Simulation summary

β-CoAl / SevenNet-0 (machine-learned potential) / bulk modulus B0 193 GPa; vs expt.: bulk modulus 162 GPa (CsCl type)